Simulation summary

Formula  Symmetry  System  Theory  Remark  Result
Cu (111), bare  -  reaction Ru(EtCp)2 → C14H17Ru* + H* (by C-H scission; Ru(EtCp)2 = bis(ethylcyclopentadienyl)ruthenium) at a full inhibitor layer of ethanol (bound by EtOH → C2H5O* + ½ H2; 4.7 per nm²), A = 1.48 nm² per cell  optB88-vdW//r2SCAN+rVV10  not checked against measurements; the inhibitors move aside, over an unknown barrier  reaction energy with the products still adsorbed, referenced to the separated reactants 0.37 eV
the reaction MoOBr3* → MoOBr2* + Br* on Mo(110)  -  -  r2SCAN+rVV10//rev-vdW-DF2  the same calculation in rev-vdW-DF2 missed its lab check; further bonds break past the saddle  activation energy (Ea) relative to the adsorbed reactant state 0.13 eV
bare α-Al2O3(0001)  -  ordered monolayer of the sulfonic acid C10H5F17O3S (R-SO3H → RSO3* + H*, R = 1H,1H,2H,2H-perfluorodecyl, H* on a surface anion), 2.56 molecules per nm², 1 per cell  r2SCAN+rVV10 on rev-vdW-DF2 geometries  this kind of calculation missed its lab check; such changes were mostly too negative  ΔΦ (vacuum level shift, no band bending) 0.28 eV
ferroelectric orthorhombic hafnia  -  La_Hf center, most stable geometry for each charge state  DFT-r2SCAN  not checked against measurements  relaxation volume for q = -1, EF at the VBM 14.5 Å3; relaxation volume in charge state -1 with the Fermi level at the conduction band minimum 12.7 Å3; dE_f/dε_∥ ((001) biaxial strain, tension positive, charge state -1, EF = E_VBM) -276 meV/%; ∂E_form/∂ε for [100] uniaxial loading with free lateral relaxation, tensile strain positive, charge -1, Fermi energy at the VBM -59 meV/%
InGaZnO4 with an amorphous structure  -  In atom (with a share of the trapped electrons; neighbours O at 2.08, 2.12 and 2.30 Å; nearest metal Zn at 2.50 Å; 2.98 Å from the defect) at an O vacancy holding one H (charge -1; as H on metal; the missing O was bonded to 1 In and 3 Zn; nearest metals Zn at 1.7 Å, Zn at 1.9 Å, Zn at 2.6 Å, In at 3.1 Å and Ga at 3.3 Å)  LAK ΔSCF on r2SCAN geometries  not checked against measurements; a learned potential made the glass; metals trap two of the electrons, and in HSE06 such forms are almost never as stable as charge +1; without the cell's charged background, about 0.2 eV higher per unit of positive charge  In 3d chemical shift in binding energy, referenced to the average of all In sites in the defect-free film -0.19 eV
clean TiN(100) surface  -  reaction [C6H13S]* + MoCl5 → Cl* + [C6H13S]MoCl4 at a full inhibitor layer of hexanethiol (bound by HexSH → C6H13S* + ½ H2; 5.6 per nm²), less one molecule per cell,, A = 1.78 nm² per cell  r2SCAN+rVV10  not checked against measurements; from a constrained structure, not a true saddle; the products lie above the transition state  transition-state energy relative to the separated reactants -0.89 eV
AlH3(N(CH3)3) adsorbed on Al-terminated γ-TiAl(110)  -  -  detailed balance with unit sticking on rev-vdW-DF2  this method missed its lab check on binding energies  log10(k_des/s⁻¹) at 200 °C -1.9; log10(k_des/s⁻¹) at 300 °C 1.5; log10(k_des/s⁻¹) at 400 °C 3.9
surface reaction AlH(CH3)2F_ads → AlH(CH3)F_ads + CH3_ads at the Al/Ir-terminated (110) surface of IrAl  -  -  optB88-vdW//rev-vdW-DF2  the same calculation in rev-vdW-DF2 missed its lab check; a bond is so stretched that an adsorbate may be little more than its pieces  activation energy (Ea) relative to the adsorbed reactant state 0.27 eV
amorphous In-Ga oxide (In:Ga = 1:2)  -  O atom (neighbours Ga at 1.81 Å (which has 3 O), Ga at 1.98 Å (6 O), In at 2.02 Å (6 O); 3.26 Å from the defect) at an O vacancy (charge +1; the missing O was bonded to 2 In and 1 Ga; nearest metals Ga at 1.9 Å, In at 2.1 Å, In at 2.7 Å, Ga at 3.5 Å and Ga at 3.5 Å)  HSE06 on r2SCAN geometries  a learned potential made the glass; this form is never the stable one in HSE06  s-orbital spin population in the atom's PAW sphere 0.003 electrons; l = 1 projected spin population in the atom's PAW augmentation sphere 0.056 electrons
gaseous CH3CO⁺  -  singlet, cation of: acetyl radical  ωB97X-D3(BJ)  -  E_ZPE 1.226 eV; lowest harmonic vibrational wavenumber 424 1/cm; highest harmonic vibrational frequency 3139 1/cm
a-InGaZnO (In:Ga:Zn = 1:3:2)  -  O atom (bonded to 2 In, 1 Ga and 1 Zn at 1.99 to 2.18 Å), quenched sample no. 3, free of defects  LAK on r2SCAN geometries  such values missed their lab check; a learned potential made the glass  ¹⁷O quadrupole coupling C_Q (eQV_zz/h) -2.41 MHz
rutile TiO2  -  (100) film strained 25% of the way to the lattice of WO2, space group Pnnm, the ideal rutile cell's axes, single domain at 0 K and fixed strain  r2SCAN+rVV10 with PBEsol's Born charges and ε∞  this method missed its lab check; undoped rutile TiO2 comes out much too soft  average static dielectric constant 253; static dielectric constant perpendicular to the film 200; static dielectric tensor component εaa 200; static dielectric constant along b 270; c-axis static κ 289
3C-SiC  F-43m  interstitial N, neutral, 1 unpaired electron, 1e20 defects/cm³, 300 K, relaxation-time approximation  r2SCAN + T-matrix and Boltzmann transport  this method missed its lab check; leaves out scattering by the defect's spin or reorientation; may not be converged in the phonon mesh  phonon frequency at 50% cumulative lattice thermal conductivity 2.3 THz; phonon mean-free-path threshold below which 50% of heat conduction occurs 2300 nm
La substituting for Hf in a Pt(111)/monoclinic HfO2(010)/Pt(111) stack  -  in m-HfO2, 10.5 Å from the outermost atomic plane of the electrode at interface 2, coordinated by 7 O, 9.4×10¹³ cm⁻²  LAK  one site in one model; run without spin; not checked against measurements  ΔEf at the electrode Fermi energy (reference states: dhcp-La, hcp-Hf) 2.69 eV
low quartz (silica)  -  N_O–B_Si, charge 0, spin 1, about C1 symmetry, nucleus: N with 1 B at 1.63 Å and 1 Si at 1.78 Å, part of the defect and with the most spin  PBEsol on HSE06 geometries  the ground state is unsure; HSE06, which gave the structure, may spread the hole too far  ¹⁴N Fermi contact hyperfine constant 18.2 MHz; ¹⁴N anisotropic hyperfine constant b (A∥ = a + 2b) -19.6 MHz; quadrupolar coupling constant CQ for nitrogen-14 -3.53 MHz; spin density integrated over the atom's Voronoi cell 1.595 electrons
electron-induced heterolysis Si(NH2)4 → Si(NH2)3⁺ + NH2⁻ in the gas phase  -  -  B2GP-PLYP-D3(BJ)//ωB97X-D3(BJ)  not checked against measurements  0 K thermochemical limit for the reaction 9.45 eV
amorphous-phase Zr2Al2O7  -  reaction Zr-O + H2O → Zr-OH + H-O of one molecule with one Zr-O bond, for one 2.23 Å Zr–O bond chosen for its low-energy transition state, attacked Zr coordinated by 7 O, leaving O by 3 Zr, Zr–O–Zr angles 87° and 146° to that bond  r2SCAN+rVV10  a learned potential made the glass; other bonds change too; the molecule falls apart with no barrier  ΔE_ZPE for the reaction (starting from the free gas and the empty glass) 0.16 eV
Ni(CH2CHCH2)Cp adsorbed on Si-terminated NiSi2(111) precovered with 5.2 I per nm²  -  in-plane cell area 1.15 nm²  rev-vdW-DF2  this method missed its lab check on clean surfaces; it binds differently on the clean surface  change in E_ads with respect to the pristine surface (positive = less strongly bound) 0.71 eV
amorphous MoO3, OH coverage 4.1 nm⁻² (native MoOx model)  -  reaction AcOH → OAc* + H* (by O-H scission; AcOH = acetic acid), A = 1.46 nm² per cell  optB88-vdW//r2SCAN+rVV10  not checked against measurements; one patch of a glass that a learned potential made  reaction energy with the products still adsorbed, referenced to the separated reactants -0.58 eV
amorphous indium-zinc oxide (1:5 In:Zn)  -  Zn atom (bonded to 4 O; 3.17 Å from the defect) at an O vacancy (charge +2; the missing O was bonded to 4 Zn; nearest metals Zn at 2.0 Å, Zn at 2.4 Å, Zn at 2.4 Å, Zn at 2.5 Å and Zn at 3.2 Å)  LAK on r2SCAN geometries  such values missed their lab check; a learned potential made the glass; includes a lasting rearrangement of the glass; the sign means little, as η is near 1  nuclear quadrupole coupling constant C_Q of ⁶⁷Zn -16.6 MHz
a-InGaZnO (In:Ga:Zn = 3:2:1)  -  O atom (neighbours Ga at 1.83 Å (which has 4 O), In at 2.09 Å (4 O), In at 2.12 Å (5 O); 2.57 Å from the defect) at an O vacancy holding one H (charge 0; as H on metal; the missing O was bonded to 3 In; nearest metals In at 2.0 Å, In at 2.3 Å, In at 2.5 Å, In at 3.0 Å and In at 3.5 Å)  HSE06 on r2SCAN geometries  a learned potential made the glass; it may ionize in a larger cell; this form is never the stable one in HSE06  s-orbital spin population in the atom's PAW sphere 0.005 electrons; l = 1 projected spin population in the atom's PAW augmentation sphere 0.033 electrons
aqueous conversion of [Fe(C2H3O2)2(H2O)4]⁺ (octahedral, sextet, ligand bound by 2 carboxyl O) to [Fe(C2H3O2)2(H2O)3]⁺ (octahedral, sextet, ligand bound by 3 carboxyl O)  -  balanced by liquid water; ligand, in any protonation state: acetate  PBE0-D3(BJ)/SMD//B3LYP-D4 with no outer waters  not checked against measurements  ΔG° at 25 °C 4.2 kJ mol⁻¹
a-InGaZnO (In:Ga:Zn = 10:1:1)  -  Zn atom (bonded to 4 O at 1.89 to 2.04 Å), quenched sample no. 4, free of defects  HSE06 on r2SCAN geometries  such values missed their lab check; a learned potential made the glass  nuclear quadrupole coupling constant C_Q of ⁶⁷Zn -19.6 MHz
monoclinic HfO2(001) between TaN(001) electrodes  -  O atom (bonded to 3 Hf at 1.96 to 2.22 Å; 3.6 Å into the monoclinic HfO2(001) from the electrode's outer plane) in a stack  r2SCAN ΔSCF  atoms' shifts narrowly missed their lab check; one small model of the interface; the stack has a lower, rebuilt form; the oxide's binding energies are probably too high  oxygen 1s photoelectron binding energy Eb below the Fermi level, calibrated to one experimental reference line 531.98 eV
splitting of SiI2OH* into SiI2* and OH* on the tetragonal WSi2(112) surface with silicon as the outermost layer  -  -  harmonic transition-state theory on optB88-vdW//rev-vdW-DF2  the same calculation in rev-vdW-DF2 missed its lab check on barriers; a pose with a barely broken bond is lower; no saddle, as the path falls straight to the products  log10 of the reverse rate coefficient in s⁻¹ per surface site at 300 °C, for unit coverages of the reacting species 9.8
an isolated pair of neutral F and Sb atoms  -  lowest electronic state found, classical scattering by the repulsive part of the potential, Sb striking F at rest, by laboratory energy  scalar-relativistic r2SCAN  not checked against measurements  −(1/N)(dE/dx)_n at E = 741 eV 561 eV Å²; −(1/N)(dE/dx)_n at E = 2223 eV 1020 eV Å²; −(1/N)(dE/dx)_n at E = 7409 eV 1660 eV Å²; −(1/N)(dE/dx)_n at E = 22227 eV 2310 eV Å²
c-boron nitride  -  Si_B center, charge +1, atom: N with 3 B at 1.57 Å and 1 Si at 1.68 Å, 1.7 Å from the defect  DFT-r2SCAN  -  ground-state Bader charge of N -2.25 e; Δq_Bader(N) relative to the pristine bulk -0.06 e
gas-phase dissociative attachment (e + W(CF3)Cl5 → CF3 + WCl5⁻)  -  -  ωB97M-V//ωB97X-D3(BJ)  not checked against measurements  0 K thermochemical limit for the reaction -2.76 eV
single gas-phase pair of neutral Ba and Pb atoms  -  lowest electronic state found, unrestricted calculation  scalar-relativistic r2SCAN  -  net number of unpaired spins at a separation of 1.8 Å 0.00; net number of unpaired spins at a separation of 2 Å 0.00; net number of unpaired spins at a separation of 2.2 Å 0.00; net number of unpaired spins at a separation of 2.4 Å 0.00; net number of unpaired spins at a separation of 2.6 Å 2; net number of unpaired spins at a separation of 2.8 Å 2
tantalum disilicide (TaSi2)  P6222  v_Si center  DFT-r2SCAN  -  point-defect relaxation volume from a 162-site supercell calculation -1.1 Å3
reaction Co(tmeda)Cl2(g) + 1/2 SiH2I2(g) → Co(s) + tmeda(g) + 1/2 SiCl2(g) + 1/2 I2(g) + HCl(g)  -  tmeda: tetramethylethylenediamine  optB88-vdW//rev-vdW-DF2  this method missed its lab check, putting depositions too far uphill  ΔE_elec of reaction 1.42 eV; ΔrG at 200 °C, pi = 1 bar for every gas 0.31 eV; ΔrG at 300 °C, pi = 1 bar for every gas 0.11 eV; ΔrG at 400 °C, pi = 1 bar for every gas -0.09 eV
second transition state in the aqueous cleavage of the Si-O bond of Si(OH)3-OCH3 (a cluster model of deposited SiO2) by water  -  3 further explicit waters, in pure water, associative path; at this point: 3 H transfers  ωB97M-V/SMD//B3LYP-D4  -  WBI of the Si–O bond to the leaving group 0.55; intrinsic atomic orbital (IAO) charge on the Si center 1.87 e; charge of the departing O atom in the intrinsic atomic orbital basis -0.74 e